First-principles data

## F on O's site in amorphous InGaZnO4 of low density (5.24 g/cm³), at an O site originally bonded to Zn at 2.02 Å, Zn at 2.04 Å, In at 2.22 Å, In at 2.23 Å
HSE06 (relaxed in HSE06) results
remark: a learned potential made the glass; not checked against measurements; one site in one model
(+/-) defect level below the bottom of the conduction band: -0.47 eV